DFT results

Crystal  Case  Method  Remark  d_min(O_molecule–Ti_surface) [angstrom]  d_min(C_molecule–Ti_surface) [angstrom]  z-position of the precursor Mo relative to the top heavy atom of the undisturbed layer [angstrom]  net molecular charge in the adsorbed state (Bader partitioning) [e]
bare TiN(100) slab  Mo(CO)6 adsorbed on a full inhibitor layer of benzaldehyde (bound by benzaldehyde → benzaldehyde*; 2.2 per nm²), less one molecule per cell,, 1.78 nm² periodic slab model  r²SCAN+rVV10  its electronic state is in doubt  2.11  2.15  -0.1  -1.19